Sc2GeTe (R3m)
functional: r2SCAN+rVV10
formation energy: -1.12 eV per atom

V₂NbC (P6₃/mmc)
functional: DFT-r2SCAN
formation energy: -0.31 eV per atom